First-principles data

CaCr4(PO4)4 (space group #1) / r2SCAN+U / elastic constant C24: -1.0 GPa / elastic constant C25: -12.2 GPa / elastic constant C26: 18.3 GPa / elastic constant C34: 10.3 GPa / elastic constant C35: -22.8 GPa / elastic constant C36: -0.9 GPa
BaRhIrP2 (space group I-4m2) / r2SCAN / elastic constant C11: 224 GPa / elastic constant C12: 97.6 GPa / elastic constant C13: 53.8 GPa / elastic constant C33: 130 GPa / elastic constant C44: 35.6 GPa / elastic constant C66: 111 GPa
V6O7F5 (space group #1) / r2SCAN+U / elastic constant C11: 212 GPa / elastic constant C12: 143 GPa / elastic constant C13: 133 GPa / elastic constant C22: 264 GPa / elastic constant C23: 124 GPa / elastic constant C33: 309 GPa
La5Y3As8 (space group R-3m) / r2SCAN+rVV10 / elastic constant C11: 137 GPa / elastic constant C12: 38.5 GPa / elastic constant C13: 52.0 GPa / elastic constant C33: 125 GPa / elastic constant C44: 62.3 GPa / elastic constant C14: -18.4 GPa